Simulation summary

Formula  Symmetry  Functional  Compression modulus [GPa]
La₂Ir₄CuSi₃  No. 115  DFT-r2SCAN  173